Calculated properties

## (111)-oriented TiN terminated by a full monolayer of fluorine instead of the next plane of nitrogen, reaction F* + Hf(NEtMe)4 → NEtMe* + HfF(NEtMe)3 (Hf(NEtMe)4 = tetrakis(ethylmethylamido)hafnium), slab cell with a surface area of 0.93 nm²
r²SCAN+rVV10 results
remark: a structure isn't fully relaxed; crowded by its periodic images
dTS(Hf–F) of the bond formed in the reaction: 2.05 Å
dTS(N–Ti) of the bond formed in the reaction: 2.07 Å
dTS(Hf–N) of the bond cleaved in the reaction: 3.29 Å
smallest of the 3 scissile fluorine–titanium bond distances at the transition state: 2.16 Å
longest fluorine–titanium distance in the transition state among the 3 such bonds broken in the reaction: 3.68 Å
lower bound on ν_imag of the transition state: 23 1/cm